Within r2SCAN, IrRuLaSi2 (I-4m2) is found to have an interband contribution to ε2 at 0.5 eV of 21, an interband contribution to ε2 at 0.75 eV of 24, an interband contribution to ε2 at 1 eV of 21, an interband contribution to ε2 at 1.25 eV of 12, an interband contribution to ε2 at 1.5 eV of 12 and an interband contribution to ε2 at 2 eV of 15. IrRhSi (F-43m) was studied in r2SCAN, where its interband contribution to ε2 at 3 eV equals 7.7 and its interband contribution to ε2 at 5 eV equals 10. GaZnFe2 (P4/mmm) was studied in r2SCAN, where its interband contribution to ε2 at 3 eV equals 19 and its interband contribution to ε2 at 5 eV equals 11. Within r2SCAN, Zn2ZrHf (P4/mmm) is found to have an interband contribution to ε2 at 0.5 eV of 47, an interband contribution to ε2 at 0.75 eV of 42, an interband contribution to ε2 at 1 eV of 30, an interband contribution to ε2 at 1.25 eV of 25, an interband contribution to ε2 at 1.5 eV of 28 and an interband contribution to ε2 at 2 eV of 27. Within r2SCAN, Sr2PdPt4Ga3 (P-4m2) is found to have an interband contribution to ε2 at 3 eV of 11 and an interband contribution to ε2 at 5 eV of 5.5. VB (Pnma) was studied in r2SCAN, where its interband contribution to ε2 at 3 eV equals 18 and its interband contribution to ε2 at 5 eV equals 13. SrRu2C2 (Fddd) was studied in r2SCAN, where its interband contribution to ε2 at 3 eV equals 16 and its interband contribution to ε2 at 5 eV equals 7.9. Within r2SCAN, CoFe2B2 (Immm) is found to have an interband contribution to ε2 at 0.5 eV of 45, an interband contribution to ε2 at 0.75 eV of 44, an interband contribution to ε2 at 1 eV of 34, an interband contribution to ε2 at 1.25 eV of 26, an interband contribution to ε2 at 1.5 eV of 25 and an interband contribution to ε2 at 2 eV of 20. Within r2SCAN, Nb5Rh6Cu (Immm) is found to have an interband contribution to ε2 at 3 eV of 26 and an interband contribution to ε2 at 5 eV of 11. Within r2SCAN, Ba2Pd4CuSn3 (P-4m2) is found to have an interband contribution to ε2 at 3 eV of 7.3 and an interband contribution to ε2 at 5 eV of 5.3. Within r2SCAN, Mn5NiRh4 (P4/mmm) is found to have an interband contribution to ε2 at 3 eV of 13 and an interband contribution to ε2 at 5 eV of 9.9. SnPdNd (P-62m) was studied in r2SCAN, where its interband contribution to ε2 at 0.5 eV equals 15, its interband contribution to ε2 at 0.75 eV equals 18, its interband contribution to ε2 at 1 eV equals 30, its interband contribution to ε2 at 1.25 eV equals 32, its interband contribution to ε2 at 1.5 eV equals 32 and its interband contribution to ε2 at 2 eV equals 18.